Sb on N's site in wurtzite GaN in P63mc (charge +2, spin 1, about C1 symmetry, nucleus: Ga with 3 N at 1.91 to 1.92 Å and 1 Sb at 2.44 Å, 2.44 Å from the atom with the most spin) was studied in r²SCAN on HSE06 geometries (remark: the ground state is unsure), where its C_Q(⁶⁹Ga) equals 23.9 MHz and its Voronoi spin population of the atom equals 0.017 electrons.
Within PBEsol on HSE06 geometries, the carbon–carbon complex (CO–CO) in β-Ga2O3 (charge -1, spin 1/2, on the O site with 3 Ga at a mean 1.87 Å and the O site with 3 Ga at a mean 1.87 Å, about C2h symmetry, nucleus: Ga with 5 O at 1.96 to 2.25 Å and 1 C at 1.99 Å, 1.99 Å from the atom with the most spin, mean of 2 alike) is found to have a C_Q(⁶⁹Ga) of -46.1 MHz and a Voronoi spin population of the atom of 0.002 electrons.
Within r²SCAN on HSE06 geometries, a phosphorus-for-oxygen substitution (PO) in Ga1 In1 O4 Zn1 in No. 10 (Ga and Zn ordered in rows, charge 0, spin 1/2, on the O site with 2 Ga and 2 Zn at a mean 2.03 Å, about Cs symmetry, nucleus: Ga with 3 O at 1.84 to 1.90 Å and 1 P at 2.21 Å, 2.21 Å from the atom with the most spin, mean of 2 alike) (remark: this charge is never the stable one) is found to have a C_Q(⁶⁹Ga) of 21.2 MHz and a Voronoi spin population of the atom of -0.002 electrons.